First-principles data

Q: What does r2SCAN give for barium gallate [P6322, No. 182] (remark: doubtful)?
A: The direction-averaged hole mass mh (harmonic mean) is 0.991 m_0.

Q: What does DD-r2SCANH give for ordered Hf0.75Zr0.25O2 [I-42m, No. 121]?
A: The theoretical largest gap near EF is 6.868 eV and the theoretical energy of the lowest unoccupied state relative to the highest occupied state is 6.868 eV.

Task: estimate the HSE06 result for Al4YLaCa2Si4 [C2/m, No. 12].
Answer: theoretical VBM–CBM gap 0.00 eV

Q: What does DSH give for LiSr3Be3B3O9F4 [R3m]?
A: The theoretical largest gap near EF is 9.241 eV and the theoretical energy of the lowest unoccupied state relative to the highest occupied state is 9.241 eV.

Q: What does PBEsol give for a film, in (110) orientation, of Zn2CuRu (t ≈ 8 Å, outermost Cu atoms replaced with Pd)?
A: The electronic density of states near the Fermi level (within about 0.2 eV) is 0.891 states/eV per atom.

Q: What does LDA give for the (311) surface of palladium silicide [Fm-3m, No. 225] (film 11.9 angstroms in thickness)?
A: The electronic density of states near the Fermi level (within about 0.2 eV) is 0.404 states/eV per atom.

Task: estimate the r2SCAN+rVV10 result for In substituting for Pd in Ta2PdS6 [C2/m] (1 in 5).
Answer: substitutional energy 0.53 eV

Q: What does r2SCAN+rVV10 give for Fe substituting for Rh in TiRh3 [P63/mmc] (1 in 18)?
A: The electronic density of states near the Fermi level (within about 0.4 eV) is 0.787 states/eV per atom, the electron spin polarization in an energy window around EF is 0.60 %, the net spin magnetic moment per cell is 3.524 μ_B and the largest single-site spin moment (m_max) is 3.229 μ_B.

Task: estimate the HSE06 result for LaAgS2O8 [P-3m1].
Answer: volume 15.1 Å3/atom

Q: What does r2SCAN+D3(BJ) give for BiSn2SbSe6 [R3, No. 146]?
A: The energy at which optical absorption first reaches 10 per micrometre is 1.400 eV, the 589 nm reflectivity is 41.50 %, the refractive index n (λ = 589 nm) is 4.253, the k at 589 nm is 1.218, the refractive index n (λ = 193 nm) is 1.421 and the k at 193 nm is 1.774.

Q: What does PBEsol give for In3Ti4Hf2 [C2/m, No. 12]?
A: The bulk elastic modulus is 112 GPa.

Task: estimate the PBEsol result for the neutral point defect V_Se (site 2 of 6) in ordered GeS0.125Se0.75Te0.125 [P1, No. 1] (pure-element reservoirs, 32-atom supercell) (remark: doubtful).
Answer: formation energy E_f 2.54 eV